First-principles data

BaMgPCl (P4/nmm, tetragonal) / SCAN / density of states within about 0.2 eV of the Fermi level: 0.070 states/eV per atom
BaMgC2O6 (R-3c) / PBE0@PBE / computed smallest direct gap: 7.318 eV
defect chalcopyrite HgGa2S4 / r2SCAN+rVV10 / formation energy: -0.72 eV/atom
Mn3P2O8 (P2_1/c, monoclinic) / PBE+U / net magnetic moment: 0.39 μB/atom
CoCu (P3m1, trigonal), -1.5% equibiaxial strain in (0001) / MACE-MPA-0 (machine-learned potential) / volume: 11.2 Å³/atom
Hf3Si3N8 (R3) / PET-OMat-S (machine-learned potential) / bulk modulus: 162 GPa
Pt3Ni5Ge2Si2 (P3m1, trigonal) / DFT (PBEsol) / volume: 12.9 Å³/atom
ordered Hf0.5Ti0.5VO4 (Cm, monoclinic), -1.2% equibiaxial strain in (010) / DFT (PBEsol) / volume: 11.6 Å³/atom